DFT results

| formula | space group | system | method | result |
|---|---|---|---|---|
| Ge₂BiAsTe₅ | P3m1 | - | rev-vdW-DF2 | unit-cell edge length a 4.238 Å; length of lattice vector c 16.98 Å |
| MnS₂ | Pa3̄ | (001) face, 11.0-Å-thick slab | PBE | avg. NN distance r_NN 2.253 Å; extent of the slab's atomic coordinates along the surface normal 10.01 Å; separation of the closest pair of atoms 2.233 Å |
| Mg2BiSb3O12 | Cmm2 | - | LDA | directionally averaged hole effective mass (harmonic mean) 1.506 m₀ |
| SnZnSe₂ | R3m | neutral tin interstitial (Snᵢ), 28-atom host supercell | PBE+D3(BJ) | displacement d_max of the most displaced host atom 1.575 Å |